Computed values

Compound	Space group	System	Theory	Remark	Result
Mg/Ti co-doped rocksalt AlN with 16.7% Mg and 16.7% Ti on the cation sites	-	fully relaxed, single Al$_{32}$Mg$_8$Ti$_8$N$_{48}$ SQS	r2SCAN+rVV10	-	average QTAIM atomic charge of Al 2.54 e; average QTAIM atomic charge of Ti 2.10 e; average QTAIM atomic charge of Mg 1.71 e; average QTAIM atomic charge of N -2.33 e
CCHC(C)CHCCHC* → CCHC(C)CHC* + CHC* on Ru(10$\bar{1}$1)	-	-	rev-vdW-DF2	-	d(C–C) at the saddle point for the bond being cleaved 1.93 angstrom; abs(ν$_{imag}$) at the TS, rigid slab 275 cm-1; net charge on the adsorbate at the saddle point (Bader partitioning) -2.11 e; E$_{ZPE}$(TS) − E$_{ZPE}$(IS) -0.08 eV
amorphous La2O3 on amorphous SiO2	-	Si atom (bonded to 4 O at 1.62 to 1.63 Å; 5.8 Å into the amorphous SiO2 from the interface) in a stack	PBEsol ΔSCF on HSE06 geometries	atoms' shifts narrowly missed their lab check; one small model of the interface; the frozen core made Si's shifts 12% too large in test molecules	Si 2p binding energy shift relative to the average inside the amorphous SiO$_2$ -0.12 eV; Si 2p BE shift due to initial-state effects, relative to the average BE inside the a-SiO$_2$ layer -0.12 eV; total minus initial-state Si 2p core-level shift (both relative to the mean line inside the amorphous SiO$_2$) 0.00 eV
stack of SiO2 on Si(001) under 1.5% biaxial compression	-	interface index 1	TASK	one small model of the interface; the same calculation in HSE06 missed its lab check	VBM difference, Si minus amorphous SiO$_2$ 3.38 eV; conduction band offset (CBO) of amorphous SiO$_2$ relative to Si, positive if the amorphous SiO$_2$ CBM is higher 4.32 eV
α-quartz SiO$_2$	-	Ge at the Si position next to interstitial H, charge +1, atom: Si with 4 O at 1.58 to 1.73 Å, 2.3 Å from the defect	r2SCAN	-	ground-state partial charge on silicon from Bader analysis 3.25 e; Δq$_{Bader}$(Si) relative to the pristine bulk -0.01 e
amorphous indium gallium zinc oxide with an atomic ratio of In:Ga:Zn = 1:3:2	-	In atom (neighbours O at 2.04, 2.05, 2.09 and 2.09 Å; nearest metal Ga at 2.83 Å; 4.62 Å from the defect) at an O vacancy holding one H (charge 0; as H on metal; the missing O was bonded to 2 Ga and 1 Zn; nearest metals Ga at 1.7 Å, Zn at 2.0 Å, Ga at 2.8 Å, Ga at 3.3 Å and Ga at 3.3 Å)	HSE06 on r2SCAN geometries	a learned potential made the glass; it may ionize in a larger cell; this form is never the stable one in HSE06	local s spin magnetization inside the PAW sphere 0.009 electrons; p-orbital spin population in the atom's PAW sphere 0.002 electrons; local d spin magnetization in the PAW sphere 0.005 electrons
one zirconium atom on an unsupported 1H-phase NbS$_2$ monolayer with one sulfur vacancy on the upper side	-	at the first-order saddle point of the penetration path	rev-vdW-DF2	-	height above the mid-plane of the sheet 2.31 angstrom; Bader charge on the Zr atom 1.72 e; atomic moment of zirconium by Hirshfeld analysis 0.00 μB; total magnetic moment 0 μB; minimum Zr–S separation 2.43 angstrom; minimum Zr–Nb separation 2.91 angstrom
C49 TiSi$_2$	-	-	r2SCAN + Boltzmann transport	this method missed its lab check	ρ$_a$(373 K), phonon-limited 18.6 μΩ cm; b-axis phonon-limited resistivity at 373 K 49.8 μΩ cm; ρ$_{ph}$ along the c axis at 373 K 17.5 μΩ cm; direction-averaged phonon-limited resistivity at 373 K 22.9 μΩ cm
gas-phase reaction [Zr(SiH3)4]2 → 2 Zr(SiH3)4	-	-	a collision-limit estimate on ωB97M(2)//PBE0-D3(BJ)	not checked against measurements; a species has a lower, rearranged form	log10(k∞,max/s⁻¹) at 200 °C -26.6; log10(k∞,max/s⁻¹) at 300 °C -17.7; log10(k∞,max/s⁻¹) at 400 °C -11.4
β-Si$_3$N$_4$	-	Ti at the Si position next to interstitial H, charge +1, atom: Si with 4 N at 1.71 to 1.79 Å, 2.2 Å from the defect	r2SCAN	-	ground-state partial charge on silicon from Bader analysis 3.08 e; Δq$_{Bader}$(Si) relative to the pristine bulk 0.00 e
amorphous gallium zinc oxide with an atomic Ga:Zn ratio of 1:1	-	Zn atom (bonded to 5 O; 3.70 Å from the defect) at an O vacancy holding one H (charge -1; as H on metal; the missing O was bonded to 1 Ga and 3 Zn; nearest metals Ga at 1.5 Å, Zn at 1.7 Å, Zn at 1.8 Å, Zn at 2.0 Å and Ga at 3.3 Å)	r2SCAN	not checked against measurements; a learned potential made the glass; metals trap two of the electrons, and in HSE06 such forms are almost never as stable as charge +1; without the cell's charged background, about 0.2 eV higher per unit of positive charge; with the core hole its sign may differ	initial-state Zn 1s core-level binding energy shift relative to the Zn average in the defect-free film 0.25 eV; ΔE$_B$(Zn 1s, initial state) with respect to the same site in the defect-free cell 0.04 eV
uncovered monoclinic HfO$_2$ ($\bar{1}$11)	-	reaction Hf(CH3COO)2* + CH3COOH(g) → Hf(CH3COO)3* + H* (on O) at a top Hf atom (originally bonded to 6 O), 1.31 nm² slab cell	rev-vdW-DF2//r2SCAN+rVV10	not checked against measurements; a state may be metastable	ligand-uptake reaction energy -1.69 eV
aqueous cleavage of the Si-O bond of SiF3-OPO(OH)2 (a cluster model of phosphosilicate glass) by HF with H3O⁺	-	extra explicit H2O: 3, etchant: 1 mol/L, preassociated, mechanism: associative	ωB97M-V/SMD//B3LYP-D4	this method missed its lab check	free energy of the pre-reaction complex with respect to the isolated reactants at 25 °C 5.2 kJ mol⁻¹; free energy of TS1 (Si–F formation with H transfer) relative to the isolated reactants at 25 °C 19.3 kJ mol⁻¹; relative free energy ΔG of the adduct IM1 at 25 °C (separated reactants taken as zero) -27.1 kJ mol⁻¹; G(TS2) − ΣG(isolated reactants) for the Si–O bond-forming step at 25 °C -21.4 kJ mol⁻¹; ΔG(separated reactants → adduct Int2) at 25 °C -39.4 kJ mol⁻¹; Gibbs energy ΔG of the Si–O bond-breaking transition state TS3 at 25 °C referenced to infinitely separated reactants -11.0 kJ mol⁻¹
first transition state in the aqueous cleavage of the Si-O bond of SiF3-OB(OH)3⁻ (a cluster model of borosilicate glass) by water	-	3 further explicit waters, in pure water, associative path; at this point: Si-O forms	B3LYP-D4/C-PCM	-	interatomic distance r(Si-O) for the bond to the departing group 1.569 angstrom; imag. freq. (abs. value) 101 cm-1; bond-forming Si–O distance 2.472 angstrom; bond angle between the attacking and departing groups 85 °
InGaZnO$_4$ (amorphous, low density, 5.53 g/cm³)	-	O atom (bonded to 1 In, 1 Ga and 1 Zn; 2.90 Å from the defect) at an O vacancy holding one H (charge +1; as H on metal; the missing O was bonded to 2 In, 1 Ga and 1 Zn; nearest metals Ga at 1.7 Å, Zn at 2.0 Å, In at 2.6 Å, In at 2.9 Å and Ga at 3.2 Å)	r2SCAN	not checked against measurements; a learned potential made the glass; without the cell's charged background, about 0.2 eV higher per unit of positive charge; with the core hole its sign may differ	initial-state O 1s core-level binding energy shift relative to the O average in the defect-free film 0.10 eV; ΔE$_B$(O 1s, initial state) with respect to the same site in the defect-free cell 0.35 eV
adsorbed Co(C$_2$H$_4$) on Co(0001)	-	-	rev-vdW-DF2	-	q$_{Bader}$(ads) 0.15 e; ΔΦ$_{ads}$ at an area of 0.85 nm² per adsorbate -0.59 eV; upper end of the adsorbate's harmonic vibrational spectrum 3115 cm-1
the fcc Cu(111) / fcc Ir(111) junction	-	listed from the bottom up, matched at 13:12 surface cells, strained by up to 1.7%, each crystal's close-packed rows turned from the last one's by 16°	PBEsol+SOC + Landauer transport	the same calculation in r2SCAN missed its lab check; an idealized interface	specific resistance 0.496 fΩ m²; mean electron reflection probability for incidence from the lower Cu 25.7 %; electron reflection coefficient R (mean), top Ir side incidence 56.0 %; area-normalized Landauer conductance 0.8240 ×10¹⁵ S/m²
the gas-phase dissociative ionization e⁻ + WCl5(OMe2) → WCl4(OMe2) + Cl⁺ + 2 e⁻	-	-	r2SCAN-D4//ωB97X-D3(BJ)	not checked against measurements	0 K thermochemical threshold energy 16.00 eV
amorphous Ga-Zn oxide (Ga:Zn = 2:1)	-	Zn atom (neighbours O at 1.99, 2.02 and 2.04 Å; H at 1.71 Å; nearest metal Zn at 2.90 Å; 1.71 Å from the defect) at an O vacancy holding one H (charge 0; as H on metal; the missing O was bonded to 2 Ga and 2 Zn; nearest metals Ga at 1.9 Å, Zn at 2.1 Å, Ga at 2.1 Å, Zn at 3.2 Å and Ga at 3.2 Å)	HSE06 on r2SCAN geometries	a learned potential made the glass; this form is never the stable one in HSE06	local s spin magnetization inside the PAW sphere 0.011 electrons; p-orbital spin population in the atom's PAW sphere 0.011 electrons; local d spin magnetization in the PAW sphere 0.004 electrons
isolated Al⁰–Os⁰ atom pair	-	lowest state found, head-on (180° c.m. scattering), c.m. energies	scalar-relativistic r2SCAN	not checked against measurements	turning-point distance for a collision energy of 300 eV 0.788 angstrom; turning-point distance for a collision energy of 1000 eV 0.557 angstrom; turning-point distance for a collision energy of 3000 eV 0.3881 angstrom
hydroxylated monoclinic HfO$_2$($\bar{1}$11) with terminal and bridging OH densities of 2.3 and 2.3 nm⁻² respectively	-	band of the O-H stretch of hydrogen-bonded OH bonded to two Hf (2 modes per cell) at the reacting site before the step O-H* + SiMe3(NMe2) → O-SiMe3* + HNMe2, 1.3 nm² per periodic cell	r2SCAN+rVV10	such values missed their lab check in r2SCAN+rVV10; rough for a hydrogen-bonded group	band position with Morse anharmonic correction 2811 cm-1
isolated Nb⁰–Re⁰ atom pair	-	putative electronic ground state	scalar-relativistic r2SCAN	-	ΔE from the lowest to the next-lowest electronic configuration found at R = 1.5 Å 0.78 eV; ΔE from the lowest to the next-lowest electronic configuration found at R = 1.6 Å 0.98 eV; ΔE from the lowest to the next-lowest electronic configuration found at R = 2 Å 0.99 eV
rutile TiO2	P42/mnm	Pt on Ti's site	DD-RSH-CAM	spin-orbit coupling matters here, and is left out; less sure for a partly filled d or f shell; a charge may not be stable	ε(+1/+2) − E$_v$ 0.90 eV; E$_c$ − ε(+1/+2) 3.18 eV; ε(0/+1) − E$_v$ 1.04 eV; E$_c$ − ε(0/+1) 3.03 eV
wurtzite GaN	P6$_3$mc, hexagonal	Mn at the Ga position, charge -1, spin 5/2, about C3v symmetry, nucleus: N with 4 Ga at 1.95 to 1.96 Å, 3.23 Å from the atom with the most spin	DD-PBE0 on HSE06 geometries	-	a$_{iso}$(¹⁴N) 0.61 MHz; dipolar hyperfine coupling T of ¹⁴N (A∥ = A$_{iso}$ + 2T) 0.19 MHz; ¹⁴N nuclear quadrupole coupling constant 0.06 MHz; spin-up minus spin-down electron count in the atom's Voronoi cell 0.009 electrons